First-principles data

bare Au(111), ordered monolayer of the alcohol C10H5F17O (R-OH → RO* + ½ H2, R = 1H,1H,2H,2H-perfluorodecyl), 3.43 molecules per nm², 1 per cell by rev-vdW-DF2 (remark: this kind of calculation missed its lab check; without the herringbone reconstruction) => adlayer thickness from the outermost atom of the uncoated surface to that of the adsorbates, disregarding hydrogen 13.2 Å